DFT results

Within DFT-PBEsol, LuInTa2O8 [P2] is found to have a transverse acoustic velocity vT in polycrystalline form of 2.683 km s⁻¹ and a θD from elastic constants of 388.8 K.
Within MACE-MPA-0 (machine-learned potential), Hf3ZrO4S2Te2 [P1, triclinic] is found to have a transverse acoustic velocity vT in polycrystalline form of 2.013 km s⁻¹ and a θD from elastic constants of 263.7 K.
Within MACE-MPA-0 (machine-learned potential), NbTiCN [I-4m2] is found to have a transverse acoustic velocity vT in polycrystalline form of 5.173 km s⁻¹ and a θD from elastic constants of 782.6 K.
Li10PNCl4 [Pm] was studied in MACE-MPA-0 (machine-learned potential), where its transverse acoustic velocity vT in polycrystalline form equals 3.321 km s⁻¹ and its θD from elastic constants equals 432.8 K.